Calculated properties

RbLuTe₂ in R-3m | DFT (PBEsol) | elastic constant C13: 19.29 GPa | elastic constant C33: 54.36 GPa | elastic constant C44: 20.99 GPa | Poisson's ratio (Hill average): 0.247 | longitudinal speed of sound in a polycrystal: 3.022 km/s | transverse speed of sound in a polycrystal: 1.752 km/s